formula & space group & system & theory & nearest-neighbor Rh-As distance (charge state -2) [Å] & off-centre displacement of the Rh atom at charge -2 [Å] \\
\hline
ordered In0.25Al0.75As & P-43m & Rh_Al, an ordered alloy & HSE06 & 2.44 & 0.12 \\